Simulation summary

Q: What does r2SCAN+rVV10 give for a C atom (in CHF2; bonded to H and 2 F, and to O of the surface) of reacted CF2 (turned into CHF2 (with H from the slab, on Hf and O)) on non-crystalline HfO2 carrying 6.7 OH per nm² of surface (adsorbate coverage of 0.84 per nm²) (remark: one small patch, and a learned potential made the glass; other products may be lower)?
A: The bond length C-H is 1.09 Å, the shortest bond length C-F is 1.37 Å, the longest bond length C-F is 1.46 Å, the bond length C-O (to the surface) is 1.30 Å and the height above the adsorbate-free surface's top heavy atom is -0.3 Å.

Q: What does r2SCAN+rVV10 give for a C atom (bonded to 3 H and C; one of 8 alike) of intact adsorbed Hf(NEt2)4 on amorphous SiO2 with 4.1 F atoms/nm² (adsorbate coverage of 0.69 per nm²) (remark: one small patch, and a learned potential made the glass; the surface is metastable, as it has a lower form)?
A: The bond length C-H is 1.09 Å, the bond length C-C is 1.53 Å and the height above the adsorbate-free surface's top heavy atom is 1.5 Å.

Task: estimate the r2SCAN+rVV10 result for a C atom (in CH3O; bonded to 3 H and O) of the adsorbed product of the step OH* + MeOH → OMe* + H2O on hydroxylated bixbyite In2O3(111), with 3.4 bridging OH per nm² (coverage 0.56 per nm²) (remark: the product may have lower forms).
Answer: bond length C-H 1.10 Å, bond length C-O 1.41 Å and height above the adsorbate-free surface's top heavy atom 1.0 Å

Task: estimate the r2SCAN+rVV10 result for a C atom (in C2H5; bonded to 2 H and C, and to Rh of the surface; one of 2 alike) of the adsorbed product of the step ZnEt* → Zn* + Et* (earlier: ZnEt2 dissociates at its bond to Et) on bare Rh(111) (coverage 1.01 per nm²) (remark: the product may have lower forms).
Answer: bond length C-H 1.10 Å, bond length C-C 1.51 Å, bond length C-Rh (to the surface) 2.08 Å and height above the adsorbate-free surface's top heavy atom 2.2 Å

Task: estimate the r2SCAN+rVV10 result for a C atom (bonded to 3 H and C; one of 6 alike) of intact adsorbed SiH2(NHtBu)2 on bare Pnma-NiSi(010) (shortest cell edge along b) (adsorbate coverage of 0.44 per nm²) (remark: the thin slab distorts; the surface is metastable, as it has a lower form).
Answer: bond length C-H 1.09 Å, bond length C-C 1.53 Å and height above the adsorbate-free surface's top heavy atom 5.7 Å

Q: What does r2SCAN+rVV10 give for a C atom (bonded to H and 2 C, and to 3 Co of the surface) of intact adsorbed Pt(MeCp)Me3 on bare Co(0001) (coverage 1.19 per nm²) (remark: at best metastable, as a reacted form is lower)?
A: The bond length C-H is 1.12 Å, the bond length C-C is 1.47 Å, the shortest bond length C-Co (to the surface) is 2.24 Å, the longest bond length C-Co (to the surface) is 2.34 Å and the height above the adsorbate-free surface's top heavy atom is 1.9 Å.